Simulation summary

Crystal  Symmetry  System  Theory  Remark  Result
Rb2ThF6  P-62m  Rb vacancy, in the growth that favours it most  r²SCAN with HSE06 band edges  further charges may be stable  formation energy in the +1 charge state with the Fermi level at the valence band maximum 1.79 eV; formation energy in the 0 charge state with the Fermi level at the valence band maximum 1.07 eV; formation energy in the -1 charge state with the Fermi level at the valence band maximum 3.48 eV
CsSnSe3  P-1  P on Se's site, site 2i at 0.19 0.62 0.61, in the growth that favours it most  r²SCAN+rVV10 with HSE06 band edges  -  defect formation energy with E_F halfway between the VBM and CBM 1.47 eV
monoclinic BaV3O8  P2_1/m  (100) facet, terminated by 2 O over O, from the bulk band edges  r²SCAN+U  -  E_vac − E_VBM 7.21 eV
orthorhombic InAsS3  Cmc2_1  antisite As on the In sublattice, in the growth that favours it most  r²SCAN+rVV10 with HSE06 band edges  further charges may be stable  defect formation energy with E_F halfway between the VBM and CBM 0.10 eV